Computed values

YCuO<sub>2</sub>(10-10) (P6<sub>3</sub>/mmc) covered by NiSb(0001) (P6<sub>3</sub>/mmc) by r²SCAN+rVV10 with HSE06 band edges (remark: this method failed a lab check: a barrier's change between two metals on one substrate) → electron injection barrier 1.99 eV, hole injection barrier 1.94 eV